Calculated properties

| Compound | Space group | Theory | Result |
|---|---|---|---|
| MgNiZn11 | C2/m | r²SCAN | Ni NQCC (absolute value) 2.50 MHz; highest Ni NQR frequency 1.41 MHz |
| Sc4Hf2Zr | Immm | r²SCAN | Zr NQCC (absolute value) 25.1 MHz; highest Zr NQR frequency 6.72 MHz |
| Mg4MnTa3N8 | R-3m | r²SCAN | Ta NQCC (absolute value) 698 MHz; highest Ta NQR frequency 147 MHz |
| GdNi2GeSi | I4mm | r²SCAN | Ni NQCC (absolute value) 1.29 MHz; highest Ni NQR frequency 0.702 MHz; electric field gradient (EFG) V_zz at germanium nuclei 6.24 ×10²¹ V/m²; asymmetry parameter of the electric field gradient at Ge 0.00; Ge NQCC (absolute value) 29.6 MHz; highest Ge NQR frequency 4.93 MHz |